In$_{2}$O$_{3}$ in the amorphous state, O atom (bonded to 4 In at 2.18 to 2.33 Å) (the lower in coupling of 2 such), defect-free quenched configuration #1
functional: LAK on r2SCAN geometries
remark: such values missed their lab check; a learned potential made the glass; the sign means little, as η is near 1
NQCC C_Q for ¹⁷O: -2.41 MHz

InGaZnO$_{4}$ in the amorphous state, O atom (bonded to 2 Ga and 1 Zn; 3.63 Å from the defect) at interstitial H (charge -1; as a hydroxyl; nearest metals Zn at 2.4 Å, Zn at 2.5 Å, Zn at 2.6 Å, In at 2.6 Å and Ga at 2.8 Å)
functional: LAK on r2SCAN geometries
remark: such values missed their lab check; a learned potential made the glass; it may ionize in a larger cell; metals trap two of the electrons, and in HSE06 such forms are almost never as stable as charge +1
NQCC C_Q for ¹⁷O: 3.96 MHz

amorphous In-Ga-Zn oxide (In:Ga:Zn = 1:3:2), O atom (bonded to 3 Ga at 1.86 to 1.89 Å), defect-free, quenched sample 5
functional: r2SCAN with semicore states
remark: such values missed their lab check; a learned potential made the glass
NQCC C_Q for ¹⁷O: 6.20 MHz

amorphous phase of In-Ga-Zn-O with 1:2:1 cation stoichiometry, O atom (bonded to 1 Ga and 2 Zn; 3.72 Å from the defect) at interstitial H (charge +1; as a hydroxyl; nearest metals Zn at 2.5 Å, Zn at 2.5 Å, Zn at 2.5 Å, Ga at 3.2 Å and Ga at 3.2 Å)
functional: HSE06 on r2SCAN geometries
remark: such values missed their lab check; a learned potential made the glass
NQCC C_Q for ¹⁷O: 3.21 MHz